{"formula": "tetragonal V5IrSi2", "sg": "P-4m2", "xc": "PET-OMat-S (machine-learned potential)", "remark": "without LO-TO splitting", "highest Γ-point phonon frequency [cm-1]": 382}
{"formula": "CsCl-type ThBi", "xc": "SOGGA11", "heat of formation [eV atom⁻¹]": -0.54}
{"formula": "orthorhombic CaZn2O3", "sg": "Immm", "case": "at 15 gigapascals", "xc": "B3LYP", "calculated band-gap energy [eV]": 3.65}
{"formula": "hexagonal Ga4Se3S", "sg": "P6_3mc", "case": "+2.4% [1-100] uniaxial strain, lateral dimensions fixed", "xc": "EV93", "m_h* (harmonic average over directions) [m₀]": 0.418}